DFT results

Li₄BaBi₂ intermetallic (space group R3̄m), (112̄0) surface, slab thickness = 12.1 Å by HSE06 hybrid DFT → E_surf 0.59 J/m2
indium aluminum telluride (InAlTe₃) (space group P2₁/c), (100) surface, slab thickness = 12.4 Å by PBEsol+D3(BJ) (remark: doubtful: it includes the strain energy of another functional's geometry) → E_surf 0.42 J/m2
TiMoAl2 (space group Imm2), (100) surface, 12.2 Å film by PET-OMat-S (machine-learned potential) → E_surf 1.98 J/m2
Y2Ni2Sn (space group P4/mbm), (100) surface, 10.9 Å film by DFT (PBEsol) → E_surf 1.46 J/m2